Calculated properties

Compound & Symmetry & System & Functional & Remark & Result \\
\hline
Al$_{4}$BiAs$_{2}$Sb & R3m & (11$\bar{2}$0) slab, film 8.5 angstroms in thickness & PBE+D3 & - & calculated band gap 0.8 eV \\
Ti2Mo2CN & I-4m2 & - & DFT (PBE) & - & density of states within about 0.2 eV of the Fermi level 0.823 states/eV per atom; shear modulus (Hill average) 89.78 GPa; Young's modulus (Hill average) 232.9 GPa; elastic constant C11 417.4 GPa; elastic constant C12 132.8 GPa; elastic constant C13 121.7 GPa \\
NbWO$_{4}$ & - & (100) film, film thickness ca. 11 Å, Miller indices {110} in the underlying tetragonal lattice, S substitution at the outermost O positions & DFT (r2SCAN) & - & work function 5.0 eV \\
In2CS & R3m & (11-20) surface, 9.6 Å film & DFT (PBE) & - & ionization energy 4.7 eV \\
HfSnS$_{3}$Se & P3m1 & neutral Se-on-Sn antisite defect, vs. pure elements, 24 atoms/cell & DFT (r2SCAN) & doubtful: it includes the strain energy of another functional's geometry & formation energy 2.7 eV \\
SnGe & P21/m & (010) surface, 4.4 Å film, hydrogen-capped & DFT (r2SCAN) & - & calculated smallest direct gap 1.972 eV \\
Cu$_{2}$CdSnO$_{4}$ & C2/m & - & DFT (PBEsol) & - & shortest distance between two atoms 1.825 Å \\
RuNi$_{3}$N & C2/m & (010) slab, film 11.8 angstroms in thickness & DFT (PBE) & - & mean distance to the nearest neighbour 1.876 Å; distance between the film's outermost nuclei 11.43 Å; shortest distance between two atoms 1.770 Å \\
AlGa$_{2}$N$_{3}$ & Imm2 & (100) slab, film 9.5 angstroms in thickness & DFT (PBEsol) & - & surface energy 2.1 J/m2 \\
Rb$_{2}$ClF & P4/mmm & - & PBE+D3 & doubtful: the cell and its end members may not have kept one structure & energy of mixing from RbF and RbCl in the Fm-3m structure 105.2 meV/atom \\
MgScAlO4 & R3m & - & DFT (PBE) & - & lattice constant a 3.267 Å; lattice constant c 25.07 Å \\
GeSb$_{2}$Se$_{2}$Te$_{2}$ & - & neutral Sb-on-Ge antisite defect in a sheet, cell size N$_{atoms}$ = 28 & rVV10 & doubtful & work function 5.2 eV \\